DFT results

Task: estimate the DFT (r2SCAN) result for a hafnium-for-titanium substitution (next to 4 Cu and 4 Ru) in Ti$_{4}$Ru$_{3}$Cu [Pmmm] (1 in 16).
Answer: electronic density of states near the Fermi level (within about 0.4 eV) 0.566 states/eV per atom

Q: What does DFT (r2SCAN) give for the (010) surface of In2S3 [Fddd] (5.4 Å film)?
A: The conduction band minimum below the vacuum level is 3.94 eV.